Computed values

formula & space group & method & result & observed \\
\hline
silicon-I & - & r²SCAN & VRH shear modulus G 68.21 GPa; Young's modulus (Voigt–Reuss–Hill average) 165.6 GPa; C$_{11}$ 167.0 GPa; C$_{12}$ 61.14 GPa; C$_{44}$ 80.82 GPa; Hill-averaged Poisson ratio 0.214 & shear modulus 66.5 GPa, Young's modulus 160 GPa (298 K), C11 167 GPa, C12 63.9 GPa (cubic, single crystal, 298 K), C44 79.5 GPa (cubic, single crystal, 298 K, picosecond acoustics), Poisson's ratio 0.22 (polycrystal, polysilicon) \\
Lu2GaAlO6 & C2/m & SevenNet-0 (machine-learned potential) & VRH shear modulus G 82.80 GPa; Young's modulus (Voigt–Reuss–Hill average) 212.9 GPa; maximum zone-centre vibrational frequency of the computational cell 745.2 1/cm; Hill-averaged Poisson ratio 0.285; longitudinal sound velocity v$_l$ (polycrystalline) 5.854 km s⁻¹; v$_t$ (polycrystal) 3.208 km s⁻¹ & - \\